Computed values

molybdenum disilicide (MoSi2) (I4/mmm), unsupported (110) film with a thickness of 2.94 nm, made, 13 layers of atoms, upper face decorated with ordered oxygen adatoms at an areal density of 5.6 nm⁻² | r2SCAN (remark: not checked against measurements) | adsorption energy per O atom relative to ½ O2 (negative = bound, no ZPE): -3.21 eV
gold (Au) (Fm-3m), unsupported (111) film with a thickness of 0.71 nm, made, 3 layers of atoms, upper face decorated with ordered oxygen adatoms at an areal density of 6.8 nm⁻² | PBEsol on rescaled r²SCAN geometries (remark: not checked against measurements; partly reconstructed from the ideal cut) | adsorption energy per O atom relative to ½ O2 (negative = bound, no ZPE): 0.14 eV
scandium trialuminide (Al3Sc) (Pm-3m), unsupported (111) film with a thickness of 3.07 nm, made, 13 layers of atoms, upper face decorated with ordered oxygen adatoms at an areal density of 3.5 nm⁻² | RPBE on rescaled r²SCAN geometries (remark: not checked against measurements) | adsorption energy per O atom relative to ½ O2 (negative = bound, no ZPE): -4.21 eV
cobalt monosilicide (CoSi) (P2_13), unsupported (110) film with a thickness of 0.62 nm, made, 12 atomic layers, Si-terminated on both faces and cut 0.58 Å above the next Co/Si layer, with an ordered O adlayer of 3.7 atoms/nm² on the top face | PBEsol on rescaled r²SCAN geometries (remark: not checked against measurements) | adsorption energy per O atom relative to ½ O2 (negative = bound, no ZPE): -3.14 eV
copper dialuminide (CuAl2) (I4/mcm), unsupported (100) film with a thickness of 1.1 nm, made, 11-layer slab, Al-terminated on both sides, outermost Al–Al interlayer spacing 1.09 Å before relaxation, ordered O adlayer on the top surface at 3.5 atoms/nm² | r2SCAN (remark: not checked against measurements; partly reconstructed from the ideal cut) | adsorption energy per O atom relative to ½ O2 (negative = bound, no ZPE): -4.38 eV